{"compound": "ordered Ga0.25Al0.75Sb", "space_group": "P-43m", "method": "r2SCAN+rVV10 and r2SCAN", "mean energy of the longitudinal polar phonons [meV]": 36}
{"compound": "alpha-germanium(IV) nitride", "system": "p-type conduction", "method": "r2SCAN+SOC", "thermopower S with 1e+18 carriers/cm³ at 900 K [uV/K]": 710, "thermopower S with 1e+19 carriers/cm³ at 900 K [uV/K]": 511, "thermopower S with 1e+20 carriers/cm³ at 900 K [uV/K]": 312, "thermopower S with 1e+21 carriers/cm³ at 900 K [uV/K]": 98}